DFT results

[HSE06] orthorhombic FeBaF₄ in Cmc2₁: E_form = -3.32 eV atom⁻¹
[r²SCANh] monoclinic AlIn₃N₄ in Cm: E_form = -0.42 eV atom⁻¹
[r²SCAN+rVV10] antiperovskite SnY₃C: E_form = -0.81 eV atom⁻¹
[HSE06] triclinic CaGe₂O₅: E_form = -2.15 eV atom⁻¹
[r2SCAN] orthorhombic CuSeO₄ in Pnma: E_form = -0.69 eV atom⁻¹; vs observed: CuSeO4 (phase not stated): formation enthalpy -114.36 kcal/mol, or -0.82652 eV/atom (298 K)
[HSE06] marcasite-type RuAs₂: E_form = -0.59 eV atom⁻¹
[r2SCAN] chalcopyrite-type CuPN₂: E_form = -0.27 eV atom⁻¹
[HSE06] tetragonal InMg₂AgS₄ in I4̄2m: E_form = -1.07 eV atom⁻¹